Computed values

| crystal | case | theory | remark | Cu 2p3/2 BE shift from the substrate signal [eV] | initial-state term of ΔEB(Cu 2p3/2) relative to the substrate line [eV] | screening component of the substrate-referenced copper 2p3/2 binding-energy shift [eV] |
|---|---|---|---|---|---|---|
| bare Cu2O (111) substrate | surface Cu atom (bonded to O, and to Zn of the adsorbate; 1.2 Å below the adsorbate-free surface's top heavy atom) beside reacted ZnEt2 (split into C2H5Zn (on Cu and O) and C2H5O (with O from the slab, with no bond to the surface)), surface concentration Γ = 0.81 nm⁻² | r2SCAN ΔSCF on r2SCAN+rVV10 geometries | its lab check passed, but had no case like this; another termination may be more stable; the surface is metastable, as it has a lower form; includes a rearrangement of the slab; other products may be lower; less sure for a transition metal in a compound | 0.49 | 0.40 | 0.09 |